Calculated properties

Compound	System	Functional	Remark	Result
an O vacancy near the interface of amorphous Al2O3 on β-Ga2O3(-201)	5.0 Å into the amorphous Al2O3 from interface 1, total charge +1, reaction: H in the O vacancy → the vacancy + H on a nearby anion	HISS	one path at one site in one model; the reactants have a lower arrangement; not checked against measurements	forward reaction barrier 2.91 eV; E_FS − E_IS 2.18 eV
N dangling bond (backed by three Ga) near the interface of SiO₂ on the polar faces of GaN	1.0 Å into the GaN from interface 2, the N face, (000-1), of GaN against SiO2, total charge 0, reaction: among the atoms of N-H + H′2, a step that breaks H-H and forms N-H and Si-H	RPBE	one path at one site in one model; a more direct path may be much lower; not checked against measurements	forward reaction barrier 0.93 eV; reverse activation energy 0.70 eV
regular Ge-Ge bond site in the near-interface region of Ge(001) with a nitrided GeO₂ dielectric	1.1 Å into the Ge from interface 2, total charge 0, reaction: among the atoms of Ge-Ge + HF, a step that breaks Ge-Ge and F-H and forms Ge-H, Ge-H and Ge-F	HISS	one path at one site in one model; a more direct path may be much lower; not checked against measurements	forward reaction barrier 2.05 eV; reverse activation energy 1.26 eV
threefold-coordinated Si atom bonded to two Si and one O, close to the interface of HfO₂/SiO₂ on Si(001)	0.6 Å into the Si from interface 1, the upper (001) face of Si against SiO2, total charge 0, reaction: Si-H → bare Si + H on a nearby anion	RPBE	one path at one site in one model; the same calculation in HSE06 missed its lab check	forward reaction barrier 3.05 eV
V_O defect in the interface region of a-HfO₂ on a-InGaZn₄O₇	1.0 Å into the amorphous HfO2 from interface 1, total charge +1, reaction: H in the O vacancy → the vacancy + H on a nearby anion	HISS	one path at one site in one model; not checked against measurements	forward reaction barrier 1.51 eV; reverse activation energy 0.09 eV; E_FS − E_IS 1.41 eV
SiO2 on Si(001) (model 2)	Si dangling bond (backed by three Si, a model of the Pb1 centre) near the interface, 1.1 Å into the Si from interface 2, total charge +1, reaction: Si-H + H in a bond of the channel → bare Si + H2	HISS	one path at one site in one model; an end point may not be fully relaxed; the same calculation in HSE06 missed its lab check	forward reaction barrier 1.04 eV; reverse activation energy 0.44 eV; E_FS − E_IS 0.60 eV
oxygen vacancy near the Al₂O₃/GaN(0001) interface	4.8 Å into the amorphous Al2O3 from interface 1, the Ga face, (0001), of GaN against Al2O3, total charge +1, reaction: H in the O vacancy → the vacancy + H on a nearby anion	HISS	one path at one site in one model; not checked against measurements	forward reaction barrier 2.32 eV; reverse activation energy 1.41 eV; E_FS − E_IS 0.91 eV
near-interface regular oxygen atom, a-HfO₂ on a-In₃GaZn₂O₈	0.4 Å into the amorphous HfO2 from interface 1, total charge +1, reaction: O-H → H on another O, sought towards the channel's middle	HISS	one path at one site in one model; the start is hardly a minimum; not checked against measurements	forward reaction barrier 0.01 eV; E_FS − E_IS -0.42 eV
an N vacancy near the interface of h-BN on monolayer MoS2	1.8 Å into the h-BN from interface 1, total charge +1, reaction: the N vacancy + H2 → 2 H on its cations	HSE06+D3(BJ)	one path at one site in one model; an end point may not be fully relaxed; may include a change elsewhere in the stack; not checked against measurements	forward reaction barrier 0.10 eV; reverse activation energy 2.04 eV; E_FS − E_IS -1.94 eV
Si dangling bond backed by three Si atoms near the interface of SiO₂ on Si₀.₇₅Ge₀.₂₅(001) under strain to Si	0.8 Å into the Si0.75Ge0.25 from interface 2, total charge 0, reaction: Si-H + HF → Si-F + H2	RPBE	one path at one site in one model; not checked against measurements	forward reaction barrier 1.30 eV; reverse activation energy 1.60 eV; E_FS − E_IS -0.30 eV
near-interface Si dangling-bond defect backed by one N and two C at nitrided SiO₂ on 4H-SiC(112̄0)	0.6 Å into the 4H-SiC from interface 2, total charge 0, reaction: Si-H + H′2 → Si-H′ + HH′	HISS	one path at one site in one model; the same calculation in HSE06 missed its lab check	forward reaction barrier 2.30 eV; reverse activation energy 2.80 eV; E_FS − E_IS -0.49 eV
normal As–As bond in the vicinity of the In₀.₅Ga₀.₅As(001)/Al₂O₃ interface (In₀.₅Ga₀.₅As with As termination)	1.2 Å into the In0.5Ga0.5As from interface 2, the lower As-terminated (001) face of In0.5Ga0.5As against Al2O3, total charge 0, reaction: As-As + H2O → As-OH + H-As	r²SCAN+rVV10	one path at one site in one model; an end point may not be fully relaxed; a doubtful saddle; no saddle lies above both ends; more than one step, with one saddle converged; the path dips below its start; not checked against measurements	forward reaction barrier 0.58 eV